DFT results

orthorhombic CoCrAs2 (100) (Pmn21), 6.9 Å thick film
functional: r²SCAN+rVV10
D(E) averaged from about 0.4 eV below to about 0.4 eV above E_F: 0.488 states/eV per atom
spin polarisation of the electronic states near the Fermi level: 15.36 %
max. atomic spin moment m_s: 3.174 Bohr magnetons

orthorhombic ScZnGaAl (Pmmm), neutral Sc vacancy, 32-atom cell, chemical potentials of the pure elements
functional: BEEF-vdW
remark: doubtful: it includes the strain energy of another functional's geometry
ΔE_f: 2.48 eV

tetragonal CoPdZn2 (P4/mmm)
functional: GAM
calculated energy band gap: 0.00 eV

tetragonal Ba4Sr8Mg3In (I4mm)
functional: PET-OMat-S (machine-learned potential)
cell volume per atom: 48.3 Å³/atom